First-principles data

crystal  space group  system  theory  remark  result
a-InGaZnO (In:Ga:Zn = 2:1:2)  -  O atom (neighbours Zn at 2.00 Å (which has 4 O), In at 2.05 Å (6 O), In at 2.09 Å (5 O)), melt-quench model no. 3, without defects, 1 eV smearing, energy calibration from the experimental ZnO peak position  r²SCAN with a full core hole  such values missed their lab check; a learned potential made the glass  E_onset (O K-edge, σ = 0.25 Mb) 530.87 eV; E_centroid (O K-edge XAS, 528–548 eV) 538.44 eV; location of the 1st of 3 maxima in the O K-edge absorption cross-section 532.1 eV; O K-edge NEXAFS peak energy (2nd peak out of 3) 533.5 eV; O K-edge XAS peak energy E_peak (3rd of 3) 536.8 eV
InGaZnO4 (amorphous, low density, 4.75 g/cm³)  -  Zn atom (bonded to 4 O at 1.92 to 2.02 Å), quenched sample no. 3, free of defects  HSE06 on r²SCAN geometries  such values missed their lab check; a learned potential made the glass  C_Q(⁶⁷Zn) -21.4 MHz
(001) face of bare monoclinic HfO2  -  ordered monolayer of the amine C6H7N (R-NH2 → RNH2*, R = phenyl)  r²SCAN+rVV10 on rev-vdW-DF2 geometries  this kind of calculation missed its lab check; at one density or more, includes a rearrangement of the surface  surface coverage giving the lowest energy per molecule, out of 2.53 and 3.79 2.53 molecules/nm²
SiCl2(OH) + Cl⁻ channel of DEA to gaseous SiCl3(OH)  -  -  PBE0-D3(BJ)//ωB97X-D3(BJ)  not checked against measurements  reaction threshold energy from thermochemistry at 0 K 1.16 eV
an isolated pair of neutral Br and Os atoms  -  lowest electronic state found, head-on collision, by centre-of-mass energy  scalar-relativistic CCSD(T)  not checked against measurements  distance of closest approach at 300 eV 0.928 angstrom; distance of closest approach at 1000 eV 0.685 angstrom; distance of closest approach at 3000 eV 0.507 angstrom
clean (110) surface of tungsten  -  reaction HfCp2Cl2 → Hf(C5H5)2Cl* + Cl* (HfCp2Cl2 = dichlorobis(cyclopentadienyl)hafnium) at a full inhibitor layer of (dimethylamino)trimethylsilane (bound by SiMe3(NMe2) → SiC5H14N* + ½ H2; 2.0 per nm²), supercell area of 1.48 nm²  optB88-vdW//r²SCAN+rVV10  not checked against measurements; its electronic state is in doubt; the inhibitors move aside, over an unknown barrier  ETS relative to the separated reactants 0.38 eV; Ea from the adsorbed state 1.14 eV
otherwise hydrogen-terminated Si(110) surface  -  band of the scissor of SiH2 bonded to C and Si (one mode per cell) at the reacting site after the step SiH3CH3(g) → SiH2CH3* + H* (at two bonded surface atoms (bare Si and bare Si)), simulation cell of 1.3 nm²  r²SCAN+rVV10  the product may have lower forms  harmonic frequency 934 cm-1; harmonic frequency of the deuterated isotopologue (D replacing H) 686 cm-1
appearance of Br⁺ from gaseous SiHBr2 under electron impact (co-products: SiHBr + 2 e⁻)  -  -  r²SCAN-D4//ωB97X-D3(BJ)  not checked against measurements  reaction threshold energy from thermochemistry at 0 K 14.81 eV
amorphous oxide of In and Ga in the atomic ratio 2:1  -  Ga atom (bonded to 5 O; 3.27 Å from the defect) at interstitial H (charge -1; as a hydroxyl; nearest metals In at 2.4 Å, In at 2.5 Å, In at 2.6 Å, Ga at 2.8 Å and In at 3.1 Å)  r²SCAN  not checked against measurements; a learned potential made the glass; the structure isn't a minimum in HSE06; it may ionize in a larger cell; metals trap two of the electrons, and in HSE06 such forms are almost never as stable as charge +1; without the cell's charged background, about 0.2 eV higher per unit of positive charge; with the core hole its sign may differ  initial-state chemical shift of the Ga 1s binding energy from its mean in the defect-free film -0.29 eV; initial-state ΔBE(Ga 1s) vs. the same atom without the defect -0.12 eV
L10 PtZn  P4/mmm  -  RPBE//rev-vdW-DF2  not checked against measurements  ΔHf(298 K), harmonic approximation -0.552 eV per atom
bond scission of adsorbed CH2CH that gives CH2* and CH* on the Si-terminated (110) surface of Mo5Si3  -  -  harmonic transition-state theory on RPBE//rev-vdW-DF2  -  log10(kf/s⁻¹) at 200 °C 3.3; log10(kf/s⁻¹) at 300 °C 5.0; log10(kf/s⁻¹) at 400 °C 6.2; log10 of the reverse reaction rate per site in s⁻¹ at unit coverages and 300 °C 3.3
amorphous oxide of In and Zn in the atomic ratio 2:1  -  In atom (bonded to 6 O at 2.05 to 2.30 Å), quenched sample no. 2, free of defects  r²SCAN  such values missed their lab check, which had only other elements; a learned potential made the glass  ¹¹⁵In quadrupolar coupling constant C_Q -170 MHz; EFG asymmetry parameter η 0.55
the gas-phase ion-pair formation e⁻ + Si(allyl)F3 → SiF3⁻ + allyl⁺ + e⁻  -  -  PBE0-D3(BJ)//ωB97X-D3(BJ)  not checked against measurements  reaction threshold energy from thermochemistry at 0 K 9.32 eV
InP (F-43m) with Sn on 3.12% of the In sites (6.1×10²⁰ cm⁻³)  -  periodic array of neutral dopants, at the undoped r2SCAN+rVV10 lattice, no spin-orbit coupling  r²SCAN  the same calculation in HSE06 missed its lab check  optical bandgap increase with EF raised rigidly in the undoped host bands to give the same electron count 0.995 eV; optical effective mass for the same electron doping modeled by a rigid Fermi-level shift in the undoped host 0.271 m_e; bare plasma energy for the same number of electrons in the rigid bands of the undoped host 1.77 eV
bond scission of adsorbed Al(C2H5)2Cl that gives Al(C2H5)Cl* and C2H5* on the Al-terminated (100) surface of RuAl  -  -  rev-vdW-DF2  this method puts whole depositions too far uphill  ΔrE for separately adsorbed species 0.38 eV
TiAl3  I4/mmm  dissolved Ga, rich limits set by the pure elements or spontaneous vacancies, ignoring other compounds  r²SCAN  this method missed its lab check; this route is in doubt  activation energy for Al-vacancy-mediated diffusion at equilibrium under Ti-rich conditions, referenced to the most stable site 2.95 eV; activation energy for Al-vacancy-mediated diffusion at equilibrium under Al-rich conditions, referenced to the most stable site 3.54 eV
zinc-blende CdTe  F-43m, #216  Pt replacing Cd (Pt_Cd)  DD-RSH-CAM  spin-orbit coupling matters here, and is left out; less sure for a partly filled d or f shell; a charge may not be stable  (-2/-1) level relative to the valence band maximum 1.91 eV; (-2/-1) level's depth below the conduction band minimum 0.06 eV
t-Hf0.5Zr0.5O2:Gd (P42/nmc) with 12.5% Gd on the cation sublattice and 3.12% charge-compensating V_O on the O sublattice  -  epitaxial constraint: polar phase (001), biaxial strain -2%, orientation of lowest energy for this phase, 1 SQS, Hf14Zr14Gd4O62  LDA  not checked against measurements; the tetragonal cell is distorted, and is tetragonal only on average; nearer to cubic than to tetragonal  average ion-clamped dielectric constant ε∞ 5.26
methyl-functionalized amorphous SiO2 (model of SiOCH) with 2.8 Si-CH3/nm² and 1.4 OH/nm²  -  WF6 adsorbed, supercell area of 1.45 nm²  r²SCAN+rVV10  one patch of a glass that a learned potential made; the slab may have a lower form  shortest distance from the molecule's F to the surface's H 2.30 angstrom; Q_Bader(adsorbate) -0.04 e
gaseous methyl isocyanide (CNMe)  -  C atom (bonded to 3 H and N), isolated molecule  PBEsol ΔSCF on r²SCAN+rVV10 geometries  -  C 1s ionization potential (IP, relative to vacuum, aligned to one experimental line) 293.35 eV; ΔEB(C 1s) relative to C bound to 4 H in CH4(g) 2.51 eV
interstitial O at the coincidence interface of C54 TiSi2(001) with Ti-terminated TiN(111)  -  one solute atom per 1.38 nm², matched at 7:19 surface cells, rotated by 4.2°, TiN strained by -3.1% and -3.6%, with a the shortest axis and c the longest  RPBE  the same calculation in r2SCAN missed its lab check; an idealized interface, with no sites tried inside the TiN; the host has moments that may be an artifact; the interface was relaxed in a higher electronic state; the conductor would break within itself first  Rice-Wang strengthening energy per solute atom (positive = strengthening, negative = embrittling), solute remaining on the TiSi2 surface -0.52 eV
a-InGaZnO (In:Ga:Zn = 2:1:3)  -  O atom (bonded to 3 In and 1 Ga; to 2 In and 1 Ga without the defect; 2.68 Å from the defect) at an O vacancy holding two H (charge 0; as two H on metals; the missing O was bonded to 1 In, 1 Ga and 2 Zn; nearest metals Ga at 1.9 Å, Zn at 2.1 Å, Zn at 2.1 Å, In at 2.4 Å and Zn at 3.3 Å)  r²SCAN  not checked against measurements; a learned potential made the glass; with the core hole its sign may differ  initial-state chemical shift of the O 1s binding energy from its mean in the defect-free film -0.30 eV; initial-state ΔBE(O 1s) vs. the same atom without the defect 0.16 eV
t-HfO2:Mg (P42/nmc) with 6.25% Mg on the cation sublattice and 3.12% charge-compensating V_O on the O sublattice  -  epitaxial constraint: polar phase (111), biaxial strain 0%, orientation of lowest energy for this phase, 1 SQS, Hf30Mg2O62  HSE06 on r²SCAN+rVV10 geometries  not checked against measurements; the tetragonal cell is distorted, and is tetragonal only on average  theoretical bandgap (counting any defect levels) 6.0 eV
gaseous VCl3(NCO)  -  name: trichloro(isocyanato)vanadium  ωB97M-V//ωB97X-D3(BJ)  not checked against measurements  vertical ionisation energy (VIE) 9.59 eV; adiabatic IP 9.26 eV; vertical electron affinity 3.67 eV